Crystal, Symmetry, System, Functional, Surface energy γ [J/m^2]
In₅Te₃ (221), Cmcm, -, r²SCAN+rVV10, 0.36
Al₂VO₅ (011), Cmcm, -, r2SCAN, 0.97
Mn4RuAl5, P4/m, (310) surface, r2SCAN, 1.80
CoBe₂ (311), Fd3̄m, -, r2SCAN, 2.72
LuOs₂Al₁₀ (021), Cmcm, -, r2SCAN, 1.60
Ho₃Rh₃Ga₈ (123), Immm, -, r2SCAN, 1.35
nickel(II) tellurite (NiTeO₃), Pnma, (100) surface, r2SCAN, 0.57
Nb₃Cu (104), P4/nmm, -, r2SCAN, 2.22